Computed values

At the HISS level, V_O with added S near the a-SiO₂/a-InGaZnO₄ interface (model 2) (3.2 Å into the a-InGaZnO₄ from interface 1) (remark: one site in one model; a nearby site is lower; a lower state of another sort isn't counted; a lower structure may be missing; not checked against measurements) shows a passivation reaction energy (negative if exothermic) exchanging atoms with orthorhombic S8 (Fermi level at mid-gap of amorphous InGaZnO4) of -0.37 eV and a passivation energy by reaction with H₂S and release of H₂, negative if exothermic, Fermi level at midgap of amorphous InGaZnO₄ of 0.12 eV.